First-principles data

We ran LMBJ on Mg3Zn4S5Se2 (R3m) and found that its orientationally averaged effective hole mass (harmonic average) is 0.901 mₑ.

We ran r²SCAN on HfZr3Cu2 (P4mm) and found that its lowest zone-centre optic mode frequency (negative when imaginary) is 68.15 1/cm.

We ran DFT-LDA on CdLaAg2 (R-3m) and found that its E_form is -0.26 eV atom⁻¹.

When Y2NiAg (Amm2) is calculated with HSE, the electronic density of states near the Fermi level (within about 0.2 eV) is 0.519 states/eV per atom and the mean Fermi velocity ⟨v_F⟩ is 5.009 10⁵ m/s.